First-principles data

compound & symmetry & case & method & remark & CBM depth below vacuum [eV] \\
\hline
HBiSe$_2$O$_6$ & - & neutral selenium vacancy (site 1 of 2) in a sheet, 30-atom simulation cell & HISS & doubtful & 2.8 \\
orthorhombic PdScP(010) surface & Pnma & 7.6-Å-thick slab & DFT-HSE06 & - & 3.6 \\
orthorhombic MgSrH$_4$(010) surface & Cmc2$_1$ & 19.9-Å-thick slab & r²SCAN+rVV10 & - & 1.9 \\
monoclinic InSe$_2$ & C2/m & isolated sheet, 2-layer slab & SCAN & - & 5.1 \\
monoclinic ordered SnS$_{1.2}$Se$_{0.8}$ & C2/m & isolated sheet, 2-layer slab & r²SCAN+D3(BJ) & - & 5.2 \\
half-Heusler NiScSb(110) surface & - & 8.5-Å-thick slab & DFT (LDA) & - & 3.7 \\
trigonal AlSrSiH(11$\bar{2}$0) surface & P3m1 & 16.8-Å-thick slab & DFT-PBEsol & - & 3.6 \\
triclinic In$_2$SiS$_3$ & P$\bar{1}$ & isolated sheet, 3-layer slab & r²SCAN+rVV10 & doubtful: the k-points may have missed a band edge, or a crossing of bands & 3.0 \\
tetragonal Ag$_2$NaCl$_3$(110) surface & I4/mmm & 11.0-Å-thick slab & DFT (LDA) & - & 4.4 \\
CdInPSe & R3m & (11-20) surface, 10.5 Å film & r²SCAN+D4 & - & 4.1 \\
hexagonal stannous bromide(0001) surface & P6$_3$/m & 8.8-Å-thick slab & DFT-PBEsol & - & 3.6 \\
LiO2Cl & P42/ncm & sheet, 1 layer & HSE06+D3 & - & 0.7 \\
PbMn2Br6 & - & sheet & HSE03 & - & 3.2 \\
monoclinic ordered Cd$_{0.2}$Zn$_{0.8}$Te(010) surface & Cm & 6.5-Å-thick slab & vdW-DF-cx & - & 3.4 \\
Hg2Zn3S5 & Imm2 & (100) surface, 3.9 Å film & HISS+SOC & - & 3.5 \\
monoclinic ordered Ba$_{0.2}$Sr$_{0.8}$O(010) surface & C2/m & 3.7-Å-thick slab & r²SCAN+D4 & - & 1.0 \\